With DFT (LDA), we obtain for MoRu (P-6m2, no. 187) a mean density of states in a window of roughly ±0.2 eV centred on E_F of 0.882 states/eV per atom and a mean Fermi velocity ⟨v_F⟩ of 5.221 10⁵ m/s.

With DFT-PBE, we obtain for Co3NiGe4 (R3, no. 146) a mean density of states in a window of roughly ±0.2 eV centred on E_F of 0.468 states/eV per atom.

With PBE+D3(BJ), we obtain for NbWS3Te (P3m1, no. 156) ((0001) biaxial strain, ε = -0.8%) a mean density of states in a window of roughly ±0.2 eV centred on E_F of 0.467 states/eV per atom, an E_strain of 2.040 meV atom⁻¹ and a direction-averaged in-plane stress σ_ip (positive for tension) of -1.938 GPa.

With DFT-PBEsol, we obtain for Tl3Mg (P63/mmc, no. 194) (remark: doubtful) a mean density of states in a window of roughly ±0.2 eV centred on E_F of 0.460 states/eV per atom.